Calculated properties

Compound & Case & Functional & d_N–N of the adsorbed species [angstrom] \\
\hline
N2 adsorbate on the silicon-terminated (112) face of tetragonal-phase MoSi2 & - & rev-vdW-DF2 & 1.10 \\
N2 adsorbed on Co/Si-terminated CoSi(100) precovered with 9.4 SiCl per nm² & 1.17 nm² cell & rev-vdW-DF2 & 1.10 \\